DFT results

| Crystal | Case | Theory | Remark | Result |
|---|---|---|---|---|
| ZrCl4 adsorbed on bare α-quartz SiO2(0001) with siloxane-bridge termination | non-dissociative adsorption, θ = 0.70 nm⁻² | ωB97M-V//r2SCAN+rVV10 | not checked against measurements | adsorption energy (negative if bound) -0.45 eV |
| amorphous InGaZnO4 with a low mass density of 4.75 g cm⁻³ | O atom (bonded to 1 In and 2 Ga; 2.97 Å from the defect) at an O vacancy (charge 0; the missing O was bonded to 1 In and 1 Ga; nearest metals In at 1.6 Å, Ga at 1.6 Å, In at 3.2 Å, Zn at 3.6 Å and Ga at 3.8 Å) | r2SCAN | not checked against measurements; a learned potential made the glass; with the core hole its sign may differ | initial-state O 1s binding energy relative to the average for oxygen in the defect-free film 0.36 eV; initial-state contribution to the O 1s binding energy shift, referenced to the same atom with no defect present 0.05 eV |